Task: estimate the PBEsol result for Ba₂CuAl₇ in P-4m2.
Answer: average volume per atom 22 A^3/atom

Task: estimate the PET-OMat-S (machine-learned potential) result for Pb₆Se₂S₃ in C2.
Answer: average volume per atom 29 A^3/atom

Q: What does HSE06 give for K2CaCdSb2 in P-4m2 (-1.2% uniaxial strain along [100])?
A: The average volume per atom is 35 A^3/atom.

Q: What does PBEsol+D3 give for COS in R3m?
A: The average volume per atom is 18 A^3/atom.

Q: What does r2SCAN give for ZnGa₂STe₂Se in P1 (+1.6% (100) biaxial strain)?
A: The average volume per atom is 27 A^3/atom.

Q: What does PET-OMat-S (machine-learned potential) give for Ca₂AuGa in Fm-3m?
A: The average volume per atom is 24 A^3/atom.

Q: What does HSE06 give for MgZr₂Rh in P4mm (uniaxial strain ε = +1% along [110])?
A: The average volume per atom is 20 A^3/atom.

Task: estimate the r2SCAN result for ordered In₀.₅Al₀.₅P in R3m (+2% (11-20) biaxial strain).
Answer: average volume per atom 24 A^3/atom